Calculated properties

Calculations on the gas-phase reaction [Ga(NCO)3]2 → 2 Ga(NCO)3 with PBE0-D3(BJ) (remark: not checked against measurements) yield a Δ_dissH(298 K) of 149.8 kJ/mol and a reaction entropy ΔSr (298 K, 1 bar) of 177 J/(mol K). With r²SCAN, we obtain for a nearest-neighbor O_N–N_O pair in sinoite (Si2N2O) (net charge 0 e) a Bader charge of one O atom 2.6 Å from the defect center of -1.64 e, a Bader charge of one Si atom 2.7 Å from the defect center of 3.09 e, a Bader charge of one N atom 2.8 Å from the defect center of -2.30 e, a Bader charge of one Si atom 3.0 Å from the defect center of 3.14 e, a Bader charge of one N atom 3.2 Å from the defect center of -2.31 e and a Bader charge of one N atom 3.5 Å from the defect center of -2.30 e.